First-principles data

CaAg2Sn2 (space group I4/mmm) / r²SCAN / mean Bader atomic volume of calcium: 16.2 Å³ / mean Bader atomic volume of silver: 23.3 Å³ / mean Bader atomic volume of tin: 29.8 Å³
ordered Ba0.5Sr0.5O (space group P4/mmm) / r²SCAN / conduction-band effective mass: 0.52 m₀
CrV2S6 (space group P2/c) / r²SCAN+rVV10 / density of states effective mass of holes: 1.8 m₀ / Nv at 300 K: 5.9e+19 per cm³ / VB1–VB2 splitting in the spin channel of the VBM: 0.14 eV
Au2TiTe3 (space group C2/m) / r²SCAN+rVV10 / average Au Bader charge: -0.34 e / average Ti Bader charge: 1.51 e / average Te Bader charge: -0.28 e